{"compound": "monoclinic CaMg5S6", "space_group": "C2/m, monoclinic", "method": "HSE06", "computed min. direct gap [eV]": 4.53, "computed SOC-corrected band gap [eV]": 4.10}
{"compound": "Mg2In6Sn", "space_group": "P-1", "method": "r²SCAN", "nearest-neighbour Mg–Sn distance [angstrom]": 3.03, "In–In nearest-neighbor distance [angstrom]": 3.05}